Calculated properties

Compound, Symmetry, System, Theory, Remark, Result
beta1-Ni3Si, -, -, r²SCAN+rVV10, -, V/N 10.3 Å3/atom
Cd2Zn4S3Se3, P3m1, -, DFT-r2SCAN, -, cell length a 3.992 Å; unit-cell edge length c 19.98 Å
Ag1 Cu1 F3, Pnma, "(1 0 0) surface plane, slab thickness = 11.1 Å", DFT-r2SCAN, -, highest spin moment of any atom 0.779 μ_B
NbPtS2TeSe, P1, -, PET-OMAD-S (machine-learned potential), doubtful: it includes the strain energy of another functional's geometry, formation energy referenced to the Cm phases of NbPtS2Se2 and NbPtS2Te2 6.337 meV per atom
RbGeO6I, P312, "(11-20) surface, 10.1 Å film", SevenNet-0 (machine-learned potential), -, surface energy σ 0.63 J/m2
In1 Lu2 Ni2, P4/mbm, "(1 0 0) surface plane, slab thickness = 3.6 Å", DFT-PBEsol, -, work function 3.04 eV
Br5 Cs2 Ni1, I4mm, "(1 0 0) surface plane, slab thickness = 18.8 Å", vdW-DF-C09, -, ionization energy 5.61 eV
Ag2 As2 Ca1 Li2, R-3m, "(10-11) surface plane, slab thickness = 7.5 Å", DFT-HSE06, -, theoretical band gap 0.78 eV